DFT results

Q: What does DFT-LDA give for a sheet of FeNiTe (P-3m1) (2 layers)?
A: The work function is 4.14 eV.

Task: estimate the WC result for the (110) surface of Ti2Ag5 (I4/mmm) (thickness t = 6.1 Å).
Answer: density of states within about 0.2 eV of the Fermi level 0.950 states/eV per atom

Task: estimate the HSE06 hybrid DFT result for a sulfur dopant on a bromine site in Cs2PoCl2Br4 (I4/mmm) (1 out of 16).
Answer: lattice constant a 7.862 Å, lattice constant c 11.30 Å, mean distance from the doped site to its nearest neighbour 2.571 Å and change in volume per atom -0.028 %

Q: What does DFT-LDA give for an iron dopant on a molybdenum site (site 2 of 3) in WMo3S2Se6 (Pmm2) (1 out of 6)?
A: The net spin moment of the cell is 2 μB and the largest spin moment on one atom is 1.770 μB.

Q: What does HSE06 hybrid DFT give for Te substituting for S in PdAsS (P213) (1 in 8)?
A: The density of states within about 0.4 eV of the Fermi level is 0.333 states/eV per atom.

Task: estimate the HSE06 hybrid DFT result for Li2SiS3 (Cmc21).
Answer: calculated band gap 4.13 eV

Task: estimate the HSE06 hybrid DFT result for the (110) surface of InGaSb2 (I-42d) (6.7 Å film).
Answer: mean distance to the nearest neighbour 2.692 Å, distance between the film's outermost nuclei 5.183 Å and shortest distance between two atoms 2.630 Å

Q: What does r2SCAN meta-GGA give for a gallium dopant on a silicon site (5-fold site) in LaRhSi3 (I4mm) (x_Ga = 16.7%)?
A: The lattice constant a is 4.284 Å, the lattice constant c is 9.966 Å, the mean distance from the doped site to its 5 nearest neighbours is 2.665 Å and the change in volume per atom is 1.685 %.

Q: What does MACE-MPA-0 (machine-learned potential) give for Ni2ZnPb4 (C2/m)?
A: The volume is 22.9 Å³ per atom.

Task: estimate the r2SCAN meta-GGA result for La3Co2Si2N3 (I4/mmm).
Answer: formation energy -1.22 eV per atom

Q: What does optB88-vdW give for Li6TaNb4VCo6Al6 (P1) (remark: doubtful: it includes the strain energy of another functional's geometry)?
A: The formation energy is -0.20 eV per atom.

Q: What does HISS give for a titanium dopant on a chromium site in chromium antimony triselenide (Pnma) (1 out of 8)?
A: The calculated gap between filled and empty levels is 1.604 eV, the net spin moment of the cell is 22 μB and the largest spin moment on one atom is 3.224 μB.